Calculated properties

a stack of MoSe2, MoSe2 and WSe2 (bottom to top) in AbA BcB CbC stacking, sites lettered from the bottom, anions in capitals, strained to a common lattice | r2SCAN+rVV10 (remark: not checked against measurements) | share of the conduction band minimum on layer 2 from the bottom: 48 % | share of the conduction band minimum on layer 3 from the bottom: 8 %
a stack of MoS2, MoS2 and WS2 (bottom to top) in AbA BaB CbC stacking, sites lettered from the bottom, anions in capitals, strained to a common lattice | rev-vdW-DF2 with spin-orbit coupling (remark: not checked against measurements) | share of the conduction band minimum on layer 2 from the bottom: 53 % | share of the conduction band minimum on layer 3 from the bottom: 17 %